Ca2ZrFeO6 (Fm-3m, #225), with the lattice vectors of Ba2ZrFeO6 | HSE | net magnetic moment 0.40 μB per atom
MnCo2Ga3 (P4/mmm, #123) | HLE17 | net magnetic moment 0.71 μB per atom